Computed values

Task: estimate the B2GP-PLYP-D3(BJ)//ωB97X-D3(BJ) result for I⁺ fragment ion production via e⁻ + ZnClI → ZnCl + I⁺ + 2e⁻ in the gas phase (remark: not checked against measurements).
Answer: thermochemical threshold at 0 K 13.49 eV

Q: What does DFT-r2SCAN give for P at the N position in beta-silicon nitride (on the N site with 3 Si neighbours at a mean 1.74 Å, net spin 1 μB at charge +1 and 0 μB at charge 0, in a metastable form at charge +1) (remark: one charge is never the lowest (negative U); one vibration describes it poorly; such values missed their lab check)?
A: The effective vibrational quantum ħΩ at charge +1 along the generalized coordinate Q between charge states +1 and 0 is 23 meV, the Huang–Rhys factor in charge state 0, starting from the geometry of charge state +1 is 36, the effective vibrational quantum ħΩ at charge 0 along the generalized coordinate Q between charge states +1 and 0 is 24 meV and the emission FWHM at 0 K for electron capture in charge state +1 is 0.46 eV.

Q: What does DFT-r2SCAN give for a Zn atom (bonded to 4 O; 3.57 Å from the defect) at an O vacancy holding one H (charge +1; as H on metal; the missing O was bonded to 3 In and 1 Zn; nearest metals Zn at 2.0 Å, In at 2.2 Å, In at 2.2 Å, In at 2.7 Å and Zn at 3.3 Å) in amorphous In-Zn oxide (In:Zn = 1:1) (remark: such values missed their lab check; a learned potential made the glass)?
A: The C_Q (e²qQ/h) of ⁶⁷Zn is 28.9 MHz and the electric field gradient asymmetry parameter is 0.22.

Task: estimate the DFT-PBEsol result for B in an interstitial position in diamond cubic silicon (in the lowest form on its migration path) (remark: the same calculation in r2SCAN missed its lab check).
Answer: lowest principal value of the elastic dipole tensor for q = -1, E$_{F}$ = E$_{VBM}$ (positive = expansive) -7.4 eV, middle eigenvalue of the elastic dipole tensor, charge state -1, E$_{F}$ at the valence band maximum (positive for lattice expansion) -6.9 eV and largest principal value of the elastic dipole tensor in charge state -1 with the Fermi level at the VBM (positive for lattice expansion) 12.3 eV

Q: What does DFT-r2SCAN give for Nb-doped β-Ga$_{2}$O$_{3}$ (C2/m, 2.5% of Ga sites substituted, 9.5×10²⁰ cm⁻³) (periodic array of neutral dopants, site beside 6 O, at the undoped r2SCAN lattice, site symmetry m, no spin-orbit coupling) (remark: not checked against measurements; dopant states pin the Fermi level, so the carrier count is an estimate)?
A: The mean energy of the third-lowest majority-spin Nb d level in the conduction band (above the valence band edge) is 4.14 eV, the bottom of the third-lowest majority-spin Nb d level in the conduction band (above the valence band edge) is 4.14 eV, the top of the third-lowest majority-spin Nb d level in the conduction band (above the valence band edge) is 4.15 eV, the filling of the third-lowest majority-spin Nb d level in the conduction band is 0.0 % and the share on Nb of the third-lowest majority-spin Nb d level in the conduction band is 78 %.

Q: What does transition-state theory on r2SCAN+rVV10 give for tetrakis(tert-butoxo)hafnium adsorbed on a full inhibitor layer of pyridine (bound by pyridine → C5H4N* + ½ H2; 4.7 per nm²), less one molecule per cell, on bare W(110) surface (1.48 nm² cell) (remark: not checked against measurements; with estimated vibrations)?
A: The Arrhenius activation energy of molecular desorption at 250 °C is 1.29 eV, the log10 of the desorption prefactor of the molecularly adsorbed species in s⁻¹ at 250 °C is 20.8, the log10 of the rate constant for non-dissociative desorption in s⁻¹ at 150 °C is 5.5, the log10 of the rate constant for non-dissociative desorption in s⁻¹ at 250 °C is 8.4 and the log10 of the rate constant for non-dissociative desorption in s⁻¹ at 350 °C is 10.4.

Task: estimate the ωB97M-V//ωB97X-D3(BJ) result for gaseous MoCpH(CO)⁻ (anion of: carbonyl(cyclopentadienyl)hydridomolybdenum) (remark: a ground state's spin is unsure).
Answer: ground-state multiplicity 2

Q: What does LAK on r2SCAN geometries give for an O atom (bonded to 3 In and 1 Ga; 2.56 Å from the defect) at an O vacancy holding one H (charge +1; as H on metal; the missing O was bonded to 3 In and 1 Ga; nearest metals Ga at 1.9 Å, In at 2.2 Å, In at 2.4 Å, In at 2.5 Å and Ga at 3.4 Å) in non-crystalline In–Ga–Zn oxide with [In]:[Ga]:[Zn] = 2:1:2 (remark: such values missed their lab check; a learned potential made the glass)?
A: The ¹⁷O quadrupolar coupling constant C_Q is -1.85 MHz.

Q: What does DFT-r2SCAN give for O at the coincidence interface of Cu(111) with Al-terminated wurtzite AlN(0001) (most stable site, one solute atom per 0.72 nm², matched at 13:9 surface cells, rotated by 13.9°, AlN strained by -2.2% and -2.2%) (remark: an idealized interface, with no sites tried inside the AlN)?
A: The shortest O-Al distance from the solute is 1.74 Å, the shortest O-Cu distance from the solute is 1.87 Å, the QTAIM charge of the O solute is -1.37 e and the Voronoi atomic volume of segregated O is 9.8 Å³.

Task: estimate the r2SCAN + a Boltzmann size-effect model result for C54 titanium digermanide ((110) top surface, current along [1-10], single crystal with fully diffuse surfaces, with a the shortest axis and c the longest) (remark: not checked against measurements; its bulk resistivity comes from a calculation that missed its lab check).
Answer: film resistivity ρ at t = 5 nm, T = 295 K 28.6 μΩ cm, film resistivity ρ at t = 10 nm, T = 295 K 21.6 μΩ cm and film resistivity ρ at t = 20 nm, T = 295 K 17.9 μΩ cm

Task: estimate the B2GP-PLYP-D3(BJ)//ωB97X-D3(BJ) result for the reaction VBr$_{4}$(g) + e⁻ → VBr$_{3}$⁻(g) + Br(g) (remark: not checked against measurements).
Answer: thermochemical threshold at 0 K -0.14 eV

Q: What does rev-vdW-DF2 give for SiF$_{4}$ as a crystalline solid (molecular crystal, space group I-43m, 1 formula unit per primitive cell, hypothetical packing copied from the Ge analogue)?
A: The mean Si-F bond length is 1.582 Å, the closest approach of silicon and fluorine atoms in different molecules is 3.12 Å and the shortest intermolecular d(F···F) is 2.99 Å.